Simulation summary

tetragonal CoRu₄Ta₂Ti₃ (space group #99) by GGA-PBEsol => lowest optical phonon frequency at Γ (imaginary shown as negative) 53.53 cm-1
Sc4SiPS2 (space group I-4m2) by r²SCAN => density of electronic states g(E) within roughly 0.2 eV on either side of the Fermi level 0.233 states/eV per atom
orthorhombic Al₃ScBa₆O₁₂ (space group #38) by r²SCAN => average volume per atom 15.3 Å3/atom
rhombohedral Zr₃Si₃N₈ (space group #146), Ge_N center (next to 3 Zr), 1 out of 16 by r²SCAN => M_tot per cell 0.999 Bohr magnetons, largest atomic spin magnetic moment 0.110 Bohr magnetons
rhombohedral Sn₂Ca (space group #166) by r²SCAN => density of electronic states g(E) within roughly 0.2 eV on either side of the Fermi level 0.176 states/eV per atom, mean carrier speed at the Fermi energy 4.404 10⁵ m/s
Li4UO5 (space group I4/m), (110) surface, 14.2 Å film by HSE => surface energy 0.48 J/m²
rhombohedral TlAsTe₂ (space group #160), neutral As_Te center (site 1 of 2), supercell size: 28 atoms, reference: pure elements by r2SCAN+SOC (remark: doubtful: it includes the strain energy of another functional's geometry) => energy of formation 0.63 eV
hexagonal GaAu₂Sr (space group #194), Pt_Au center, 1 out of 16 by mBEEF (remark: doubtful: it includes the strain energy of another functional's geometry) => substitution energy E_sub -0.36 eV
rhombohedral Zn₅HgCdTe₇ (space group #160), neutral Hg_Zn center (site 1 of 5), 42 atoms/cell by PBEsol+D3 => computed widest gap in the density of states around EF 0.358 eV, computed E_gap (HOMO-LUMO) 0.358 eV
monoclinic Cu₃Ag (space group #12), Pd_Cu center (next to 4 Ag and 8 Cu), doped with 3.7% palladium by GGA-PBEsol => density of electronic states g(E) within roughly 0.4 eV on either side of the Fermi level 0.300 states/eV per atom
Hg3Zn2Te5 (space group Imm2), (010) surface, 11.2 Å film by MS-B86bl => VBM depth below vacuum 4.91 eV
monoclinic W₂NbS₃Te₃ (space group #8) by r2SCAN+D3(BJ)-ATM => E_f -0.64 eV/atom